{"compound": "AgF3Mg", "space_group": "Pnma", "method": "r2SCAN+rVV10", "atomic volume [Å^3/atom]": 11.7}
{"compound": "Sc2TiO5", "space_group": "Pnma", "method": "HSE06", "atomic volume [Å^3/atom]": 11.1}
{"compound": "Al4InRh5", "space_group": "P4/mmm", "method": "r2SCAN", "bulk modulus [GPa]": 201}
{"compound": "CsI2In", "space_group": "P21/c", "method": "perturbation theory (r2SCAN)", "ε_∞ used in AMSET": 4.4}
{"compound": "Bi12RuO20", "space_group": "I23", "system": "(110) surface", "method": "r2SCAN", "surface energy σ [J m⁻²]": 0.49}
{"compound": "CoS6Ti3", "space_group": "R-3", "system": "(11-23) surface plane", "method": "r2SCAN", "work function [eV]": 5.09}
{"compound": "O4SbTb", "space_group": "P-1", "system": "(1 0 2) surface plane", "method": "r2SCAN", "surface energy σ [J m⁻²]": 1.32}
{"compound": "LiUO3", "space_group": "R3c", "method": "r2SCAN+U", "rigidity modulus [GPa]": 60, "elastic modulus [GPa]": 147}
{"compound": "thortveitite-type In2Ge2O7", "space_group": "C2/m", "method": "HSE06", "high-frequency dielectric constant": 3.38, "wavenumber of the lowest optical phonon at the Γ point [cm⁻¹]": 44, "top of the phonon spectrum at Γ with the LO–TO correction applied [cm⁻¹]": 1074}
{"compound": "AlC3V4 MAX phase", "method": "r2SCAN", "magnetization M [μ_B/atom]": 0.00}
{"compound": "Ga2InN3", "space_group": "Cmc21", "method": "r2SCAN+rVV10", "density ρ [g/cm3]": 6.55, "energy above the convex hull of competing phases [meV atom⁻¹]": 10, "cohesive energy per atom [eV per atom]": 4.37}
{"compound": "GeHfTe3", "space_group": "Pnma", "system": "(0 0 1) surface plane", "method": "r2SCAN", "ionisation energy [eV]": 4.77}
{"compound": "AcAu3", "space_group": "P63/mmc", "method": "r2SCAN", "density ρ [g/cm3]": 13.96, "energy above the convex hull of competing phases [meV atom⁻¹]": 35, "cohesive energy per atom [eV per atom]": 4.20, "density of states at the Fermi level [per eV per atom]": 0.27}
{"compound": "Ag2Ca4O7", "space_group": "P21/c", "method": "r2SCAN+U", "E_f [eV per atom]": -2.05}
{"compound": "BiMgZr", "space_group": "P4/nmm", "system": "gap: HSE06", "method": "an index that was given by hand", "remark": "with an index that was given by hand", "mask-induced best-focus difference between two pitches [nm]": 13.0, "film thickness required to reach an optical density of 3 at 193 nm [nm]": 60, "contrast for dense lines and spaces on the mask [%]": 93.4, "real part of the film's complex refractive index at 193 nm": 1.05, "optical constant k of the film at 193 nm": 1.89}
{"compound": "CdCuPd2", "space_group": "P4/mmm", "method": "PBEsol", "bulk modulus [GPa]": 159}
{"compound": "K3Hg4F12", "space_group": "Pm", "method": "r2SCAN+rVV10", "magnetization M [μ_B/atom]": 0.00}
{"compound": "orthorhombic CaZrO3", "space_group": "Pnma", "method": "r2SCAN+rVV10", "magnetization M [μ_B/atom]": 0.00}
{"compound": "chalcopyrite BeP2Sn", "method": "DD-RSH-CAM with spin-orbit coupling", "calculated E_g [eV]": 1.66}
{"compound": "alpha-As2Mg3", "method": "HSE06", "calculated minimum direct band gap [eV]": 2.05, "lab value": "band gap 2.6 eV (cubic)"}
{"compound": "AuPd4", "space_group": "I4/m", "method": "r2SCAN", "max. atomic moment [μ_B]": 0.33, "spontaneous magnetization [T]": 0.20, "Fermi-level spin polarization magnitude [%]": 68, "lowest energy among non-FM spin configurations, referenced to FM [meV per magnetic atom]": 7}
{"compound": "VAlB4", "space_group": "P6/mmm", "method": "r2SCAN", "density ρ [g/cm3]": 4.11, "energy above the convex hull of competing phases [meV atom⁻¹]": 39, "cohesive energy per atom [eV per atom]": 5.88, "density of states at the Fermi level [per eV per atom]": 0.16}
{"compound": "Cu3AsS4", "space_group": "Pmn21", "method": "HSE06", "maximum directional lattice thermal conductivity κ_lat at T = 300 K (BTE with HSE06 force constants) [W m⁻¹ K⁻¹]": 4.35}
{"compound": "Al2GeS", "space_group": "I-42d", "system": "(102) surface", "method": "r2SCAN", "surface energy σ [J m⁻²]": 0.82}